DFT results

Task: estimate the r2SCAN result for a Hf self-interstitial (Hf<sub>i</sub>) in baddeleyite-type hafnium oxide (μ<sub>tot</sub>(q = +1) = 1 μB, μ<sub>tot</sub>(q = 0) = 0 μB, q = 0 in a metastable atomic configuration) (remark: such energies were too low in their lab check).
Answer: vertical photoionization energy (electron release from charge 0) 1.45 eV